Task: estimate the hybrid DFT (HSE06) result for orthorhombic Ti2Cr in Cmcm, no. 63 (pressure: 4 GPa) (remark: without LO-TO splitting).
Answer: highest Γ-point phonon frequency 330 cm-1

Task: estimate the PET-OMat-S (machine-learned potential) result for LaLiZn2Al in Imm2 (remark: without LO-TO splitting).
Answer: highest Γ-point phonon frequency 408 cm-1